First-principles data

compound & system & theory & remark & C_Q (e²qQ/h) of ¹⁷O [MHz] & quadrupolar asymmetry \\
\hline
a-InGaZnO$_{4}$ model prepared by cooling at 270 K/ps & O atom (bonded to 1 In, 2 Ga and 1 Zn; 3.08 Å from the defect) at interstitial H (charge -1; as H on metal; nearest metals Ga at 1.6 Å, Zn at 3.0 Å, In at 3.0 Å, Zn at 3.1 Å and Ga at 3.2 Å) & DFT-r2SCAN & such values missed their lab check; a learned potential made the glass; usually not the lowest form at this charge; includes a lasting rearrangement of the glass & -3.66 & 0.41 \\